1. ZrVAl [Imma], (001)-oriented surface, outermost layer half a layer of V, subsurface Zr: DFT (r2SCAN) E_surf 2.11 J/m^2
2. SnO(SO4) [C2/c], (100)-oriented surface, outermost layer O, subsurface O and SnOS: DFT (r2SCAN) E_surf 0.52 J/m^2
3. Ba4Bi3O10 [I4/mmm], (001)-oriented surface, outermost layer O, subsurface Ba: DFT (r2SCAN) E_surf 0.66 J/m^2
4. C26H22Bi2Br6S4 [P-1], (01-1) surface, ending in H over H and Br: r²SCAN+rVV10 E_surf 0.11 J/m^2